{"compound": "a-InGaO (In:Ga = 1:1)", "system": "O atom (of a hydroxyl; neighbours Ga at 1.88 Å (which has 4 O), Ga at 2.12 Å (5 O), In at 2.39 Å (6 O); H at 0.999 Å; 1.0 Å from the defect) at interstitial H (charge +1; as a hydroxyl; nearest metals Ga at 2.3 Å, Ga at 2.3 Å, Ga at 2.5 Å, Ga at 2.9 Å and In at 3.2 Å), broadened by 1 eV, energy scale aligned to the experimental peak of ZnO", "method": "r2SCAN with a full core hole", "remark": "not checked against measurements; a learned potential made the glass", "cross section at the 1st of 3 maxima in the O K-edge NEXAFS spectrum [Mb]": 0.79, "peak absorption cross section at the oxygen K edge (2nd peak out of 3) [Mb]": 1.35, "absolute height of the 3rd of 3 oxygen K-edge absorption peaks [Mb]": 1.23}
{"compound": "elementary step CH2NHC* → CH2NC* + H* on the Ni-terminated (100) surface of δ-Ni2Si (axes b < a < c)", "method": "RPBE//rev-vdW-DF2", "remark": "not checked against measurements", "ΔrE for separately adsorbed species [eV]": -0.52}
{"compound": "hexagonal La2O3", "space_group": "No. 164", "system": "interstitial P diffusion, path: the lowest for long-range travel within one plane, charge -1", "method": "HSE", "remark": "not checked against measurements", "lowest principal value of the elastic dipole difference, saddle point minus orientation-averaged ground state (positive = expansive) [eV]": -11.3, "ΔP2 (ΔP1 ≤ ΔP2 ≤ ΔP3), principal values of the saddle-point elastic dipole minus the orientation-averaged ground-state dipole, positive = expansive [eV]": -5.0, "highest principal value of the activation elastic dipole tensor (saddle point minus orientation-averaged ground state, positive for expansion) [eV]": 11.2}
{"compound": "reaction of adsorbed N(CH3)2 with adsorbed CH3OH to form adsorbed HN(CH3)2 and CH3O on Mo(111)", "method": "optB88-vdW//rev-vdW-DF2", "remark": "not checked against measurements", "ΔrE for separately adsorbed species [eV]": -0.57}
{"compound": "the aqueous equilibrium [BF3(OH)]⁻ ⇌ [BOF3]²⁻ + H⁺", "method": "ωB97M-V/C-PCM//B3LYP-D4 with no outer waters and a literature proton hydration energy", "remark": "the same calculation in ωB97M-V/SMD missed its lab check", "acid dissociation constant (pKa) at 25 °C": 33.4}
{"compound": "amorphous SiO2 with 4.1 OH per 100 Å² of surface", "system": "reaction OH* + CF3COOH → O2CCF3* + H2O, at a gas pressure of 10 Pa, in a 1.45 nm² simulation cell", "method": "transition-state theory on rev-vdW-DF2//r2SCAN+rVV10", "remark": "this method missed its lab check on sticking probabilities; one patch of a glass that a learned potential made; the slab has a lower form", "common logarithm of the net per-site reaction rate in s⁻¹ at 150 °C, competition from other reactions ignored": -4.5, "common logarithm of the net per-site reaction rate in s⁻¹ at 250 °C, competition from other reactions ignored": -4.0, "common logarithm of the net per-site reaction rate in s⁻¹ at 350 °C, competition from other reactions ignored": -3.7, "common logarithm of the net per-site reaction rate in s⁻¹ at 450 °C, competition from other reactions ignored": -3.5}
{"compound": "thermal ALD of Ir on Ir(111) using Ir(EtCp)(CHD) and H2", "system": "doses: 10 Pa for 2 s then 100 Pa for 10 s, with 5 s purges, chd: 1,3-cyclohexadiene", "method": "a mean-field microkinetic model on optB88-vdW//rev-vdW-DF2 (worse than guessing on published processes)", "remark": "this model missed its lab check; the model has no sink for the precursor's carbon, so any that stays limits growth; no growth of Ir; that may be false, as this functional puts deposition too far uphill", "net number of Ir atoms deposited per unit area per cycle at 200 °C [atoms/nm²]": 0.00}
{"compound": "wurtzite-type AlN(0001) capacitor with Si-terminated CoSi2(111) electrodes at zero bias", "system": "8-cation-layer film, CaF2-type CoSi2 strained to the film lattice, abrupt monodomain model", "method": "r2SCAN+rVV10", "remark": "the same calculation in HSE06 missed its lab check; an electrode reconstructed", "n-type Schottky barrier with polarisation pointing away from the interface [eV]": 1.96, "n-type Schottky barrier with polarisation pointing towards the interface [eV]": 2.44, "p-type SBH (polarization away from the interface) [eV]": 2.98, "depth of the valence-band maximum below the electrode Fermi level (P toward the interface) [eV]": 2.50}
{"compound": "amorphous HfO2 with 6.7 OH per 100 Å² of surface", "system": "reaction [C6H13S]* + HfCp(NMe2)3 → NMe2* + [C6H13S]Hf(C5H5)(NMe2)2 (HfCp(NMe2)3 = (cyclopentadienyl)tris(dimethylamido)hafnium) at a full inhibitor layer of hexanethiol (bound by HexSH + OH* → C6H13S* + H2O; 4.2 per nm²), at a gas pressure of 10 Pa, in a 1.19 nm² simulation cell", "method": "transition-state theory on rev-vdW-DF2//r2SCAN+rVV10", "remark": "not checked against measurements; a higher saddle may lie on the way; from a constrained structure, not a true saddle; in the adsorbed product the ligand only bridges to the surface; one patch of a glass that a learned potential made; other bonds change too; with estimated vibrations", "log10 of the back-reaction rate constant in s⁻¹ at 250 °C": 11.7}
{"compound": "Si(111), with one H on each top Si atom, then modified (added HCl: 0.9 per nm²)", "system": "recoil ejection of SiCl from the surface, kick along the outward normal to the group SiCl as a whole, which has 3 Si-Si bonds to the surface and whose Si lies 2.24 Å below the highest atom, 1.15 nm² cell at 0 K, one trajectory after a recoil of 9.623 eV", "method": "r2SCAN molecular dynamics", "restoring force on the SiCl group at t = 9.68 fs [eV/Å]": 3.42, "restoring force on the SiCl group at t = 20.16 fs [eV/Å]": 4.83, "restoring force on the SiCl group at t = 33.91 fs [eV/Å]": 3.95, "restoring force on the SiCl group at t = 49.29 fs [eV/Å]": 2.19, "restoring force on the SiCl group at t = 69.09 fs [eV/Å]": 1.85, "restoring force on the SiCl group at t = 93.29 fs [eV/Å]": 0.80}
{"compound": "InGaZnO4 with an amorphous structure", "system": "Ga atom (with a share of the trapped electrons; neighbours O at 1.84, 1.90 and 1.99 Å; nearest metal Zn at 2.51 Å; 1.69 Å from the defect) at an O vacancy (charge 0; the missing O was bonded to 1 In, 1 Ga and 2 Zn; nearest metals Ga at 1.7 Å, Zn at 1.8 Å, Zn at 2.3 Å, In at 2.4 Å and Zn at 3.2 Å)", "method": "HSE06 ΔSCF on r2SCAN geometries", "remark": "not checked against measurements; a learned potential made the glass", "ΔEB(Ga 2p) with respect to the pristine-film Ga average [eV]": -1.01}
{"compound": "wurtzite-type Ga0.75Sc0.25N with gadolinium substituted on 12.5% of the cation sites", "system": "no applied stress, one SQS realization with cell contents Ga30Sc12Gd6N48, uniformly poled (one domain)", "method": "r²SCAN", "remark": "the same calculation in r2SCAN+rVV10 missed its lab check", "piezoelectric coefficient d33 [pm/V]": 17.6, "piezoelectric coefficient d31 [pm/V]": -6.9, "piezoelectric coefficient d15 [pm/V]": -3.3, "substrate-clamped piezoelectric response d33,f along c [pm/V]": 9.73}
{"compound": "a-GaZnO (Ga:Zn = 1:2)", "system": "Zn atom (bonded to 3 O; to 4 O without the defect; 2.89 Å from the defect) at interstitial H (charge -1; as H on metal; nearest metals Ga at 1.5 Å, Zn at 2.2 Å, Zn at 2.3 Å, Zn at 2.9 Å and Zn at 3.4 Å)", "method": "HSE06 on r2SCAN geometries", "remark": "such values missed their lab check; a learned potential made the glass; usually not the lowest form at this charge", "⁶⁷Zn quadrupole coupling C_Q (eQV_zz/h) [MHz]": 46.6}
{"compound": "a-Si3N4 with an areal density of 4.3 per nm² for NH2 and 4.3 per nm² for NH", "system": "bis(tert-butylimido)bis(dimethylamido)molybdenum adsorbed on a full inhibitor layer of acetylacetone (enol) (bound by Hacac + NH2* → C5H7O2* + NH3; 3.4 per nm²), less one molecule per cell,, at a gas pressure of 10 Pa, in a 1.16 nm² simulation cell", "method": "transition-state theory on ωB97M-V//r2SCAN+rVV10", "remark": "not checked against measurements; crowded by its periodic images; one patch of a glass that a learned potential made; the slab has a lower form; with estimated vibrations", "log10 θ_mol,eq (fractional, non-reactive) at 250 °C": -7.0}
{"compound": "monoclinic (P21/c) ZrO2 with La on 6.25% of the cation sites and F on 3.12% of the anion sites", "system": "stress-free, one quasi-random Zr30La2O62F2 cell", "method": "r2SCAN+rVV10", "mean static dielectric constant at fixed strain": 20.2, "lowest principal static κ at fixed strain": 16.9, "intermediate principal static dielectric constant at constant strain": 20.9, "largest principal static εr at constant strain": 22.8}
{"compound": "oxygen vacancy in amorphous In–Zn–O (In:Zn = 1:5)", "system": "realization no. 4 of the 150-atom cell, electron chemical potential at the CBM, atomic reference ½O2", "method": "DD-PBE0", "remark": "a learned potential made the glass; not checked against measurements; corrected for the glass's own relaxation", "site-minimum formation energy, charge +2 [eV]": 2.36, "site-minimum formation energy, charge 0 [eV]": 2.77}